Calculated properties

formula, symmetry, method, formation energy from the elements [eV per atom], measured
rhombohedral Ba2 Cu2 Se1 Te2, R-3m, DFT (PBE), -1.06, -
cubic C1 Pt1 Zr1, F-43m, DFT (r2SCAN), -0.18, -
orthorhombic Er1 Os1 Si1, Pnma, DFT (PBE), -0.70, -
rhombohedral Cs3 F6 Mo1, R-3m, DFT (PBE), -2.56, -
rhombohedral Lu2 Na1 Rb1 Se4, R-3m, r2SCAN+rVV10, -1.95, -
monoclinic Al1 Cu1 Pt1, P2/m, DFT (r2SCAN), -0.65, -
LaLuWO6, P21, DFT (r2SCAN), -3.26, -
TlCu2TiF9, Cmm2, DFT (r2SCAN), -2.53, -
tetragonal Cs1 Li3 Se4 Zn2, I-4m2, DFT (r2SCAN), -1.23, -
orthorhombic I6 Mg1 Nb1, F222, r2SCAN+rVV10, -0.76, -
monoclinic Na1 O4 V2, P21/m, r2SCAN+U, -2.40, -
tetragonal Cl1 Se1 V1, I-4m2, DFT (r2SCAN), -1.27, -
Na3MnF6, P21/c, r2SCAN+U+rVV10, -2.95, -
cubic Br6 Cs2 Na1 Sb1, Fm-3m, DFT (r2SCAN), -1.50, -
MnRhP, Pnma, DFT (r2SCAN), -0.75, -
hexagonal Cr1 U2, P6/mmm, DFT (r2SCAN), 0.10, -
monoclinic Fe2 Ge2 La2 N1, C2/m, DFT (r2SCAN), -0.78, -
trigonal Rb2FeO4 (rubidium ferrate), P-3m1, r2SCAN+U, -1.37, -
orthorhombic Li2 Mn2 Ni1 O5, Immm, r2SCAN+U, -1.89, -
trigonal Be2 Ce1 Pt2, P-3m1, DFT (PBE), -0.56, -
triclinic Cu2 Fe4 O9 Tl4, P-1, r2SCAN+rVV10, -1.20, -
Sr3Ni2O6, C2/c, r2SCAN+U, -2.15, -
tetragonal Hg6 Te7 Tl2, P42nm, DFT (r2SCAN), -0.20, -
tetragonal Ba1 F2 Ni1 O1, P4/mmm, r2SCAN+U, -2.80, -
cubic Bi1 Cs2 Ga1 I6, Fm-3m, DFT (r2SCAN), -1.02, -
cubic Al1 F6 Y1, Fm-3m, DFT (r2SCAN), -4.15, -
paralaurionite (lead hydroxychloride), -, r2SCAN+rVV10, -1.33, "Pb(OH)Cl (laurionite, Pnma): formation enthalpy -110.1 kcal/mol, or -1.194 eV/atom"
rhombohedral Rb1 S2 Zr1, R-3m, r2SCAN+rVV10, -1.75, -
NdPt3Si2, Imma, DFT (PBEsol), -0.94, -
triclinic F3 O3 V2, P1, r2SCAN+U, -2.65, -
gamma-lithium iron(III) oxide, I41/amd, DFT (r2SCAN), -1.91, "LiFeO2 (cubic, Fm-3m): formation enthalpy -769 kJ/mol, or -1.993 eV/atom (298 K)"
monoclinic Li7 Ni3 O10, C2/m, r2SCAN+U, -1.55, -